Computed values

Task: estimate the DFT (r2SCAN) result for tetragonal PbTiO3 (No. 99) (+1.6% uniaxial deformation along [110]).
Answer: hole mass (harmonic mean over directions) 0.517 m_e, energy relative to the unstrained cell 1.702 meV/atom and uniaxial stress, positive in tension 2.195 GPa